Calculations on the reaction [C4H9O3P]H* + MoF6 → [C4H9O3P]MoF5* + HF at a full inhibitor layer of butylphosphonic acid (bound by BuPO3H2 + OH* → PC4H10O3* + H2O; 5.4 per nm²) on amorphous Al2O3 with 7.2 OH per nm² (1.11 nm² cell) with r2SCAN+rVV10 (remark: one patch of a glass that a learned potential made; the reference layer relaxed to a lower form; the slab has a lower form) yield a reacting H-F distance at the transition state of 1.12 Å, a reacting Mo-O distance at the transition state of 2.07 Å, a reacting O-H distance at the transition state of 1.25 Å and a reacting Mo-F distance at the transition state of 2.16 Å.